Simulation summary

| Formula | System | Method | Remark | Product energy referenced to the separated reactants [eV] |
|---|---|---|---|---|
| otherwise hydrogen-terminated 4H-SiC(0001) surface with steps one bilayer high | reaction SiH2(g) → SiH2* (addition to dangling bonds; the Si atom bridges the two sites) at an atom of a step's edge and a top atom bonded to it (bare C and bare Si), 2.62 nm² cell | ωB97M-V//r²SCAN+rVV10 | not checked against measurements; a structure isn't fully relaxed | -3.32 |